First-principles data

La4Co3Ni [Pmm2] by r2SCAN -> atomic volume 24.5 Å³ per atom
PaRuB4 [Cmmm] by r2SCAN -> atomic volume 10.3 Å³ per atom
La5Pt4AuAl15 [I4mm] by r2SCAN -> atomic volume 20.5 Å³ per atom
Na4Ce2Br9 [P-3c1] by r2SCAN+U -> atomic volume 32.6 Å³ per atom
SrCa2Al9 [R-3m] by r2SCAN -> atomic volume 20.8 Å³ per atom
Zr2V4Co3C3 [C2/c] by r2SCAN -> atomic volume 12.0 Å³ per atom
Ba2Co4O7Cl [P-1] by r2SCAN+U -> atomic volume 15.5 Å³ per atom
BaSr3Pd [Pm-3m] by r2SCAN -> atomic volume 46.6 Å³ per atom